Relaxed structures from a DFT study of the aqueous oxidation of the Ge-H bond of GeH2(SiH3)-H (a cluster model of SiGe) by H2O2 with HF; 3 further explicit waters, its parts already together, one-step oxidation

They can include metastable forms and fragments. Learned potentials proposed many of the starting structures.

The reactants' complex (1 F, 1 Ge, 15 H, 5 O and 1 Si atoms, singlet), relaxed in B3LYP-D4 in a continuum of water:
23
pbc="F F F"
Si -0.268 -0.271 -2.79
Ge 1.194 1.101 -1.489
H 1.961 0.277 -0.432
O -0.534 -1.47 2.411
O -1.072 -1.427 1.076
F -0.989 2.577 2.024
O 0.923 -2.535 -0.322
O -2.216 0.986 0.691
O 1.007 0.732 2.482
H -0.899 0.555 -3.853
H 0.489 -1.372 -3.439
H -1.343 -0.853 -1.949
H 2.239 1.779 -2.401
H 0.408 2.205 -0.757
H 0.037 -0.649 2.449
H -0.341 -1.828 0.522
H -1.518 1.921 1.441
H 1.679 -1.924 -0.323
H 1.253 -3.334 0.119
H -2.196 1.227 -0.248
H -1.76 0.104 0.758
H 0.391 1.483 2.347
H 1.556 0.719 1.682

The products' complex (1 F, 1 Ge, 15 H, 5 O and 1 Si atoms, singlet), relaxed in B3LYP-D4 in a continuum of water:
23
pbc="F F F"
Si -0.906 -1.667 -0.954
Ge -1.656 -0.227 0.798
H 2.069 0.61 -0.227
O 1.991 0.649 -1.215
O -2.291 1.294 -0.907
F -1.222 -1.446 2.212
O 2.174 0.565 1.504
O 1.409 -1.897 2.454
O -0.048 2.27 -2.002
H -1.903 -2.758 -1.11
H -0.767 -0.947 -2.24
H 0.396 -2.264 -0.566
H -0.791 0.926 1.315
H -3.148 -0.143 1.138
H -1.478 1.689 -1.333
H -2.771 2.043 -0.521
H -0.076 2.211 -2.969
H 1.475 1.153 1.829
H 1.919 -0.33 1.842
H 2.849 0.978 -1.522
H 1.637 -2.588 1.813
H 0.43 -1.807 2.39
H 0.709 1.686 -1.73
